Computed values

formula, symmetry, functional, CBM effective mass [m0]
delafossite CuInO2, -, r2SCAN, 0.50
AlNO4, "P3_221, No. 154", mBJ, 0.77
indium gallium selenide InGaSe2, "P-6m2, No. 187", PBE+D3(BJ), 0.08
scandium aluminum gallium nitride Sc2AlGa2N5, "R3m, No. 160", LAK, 0.55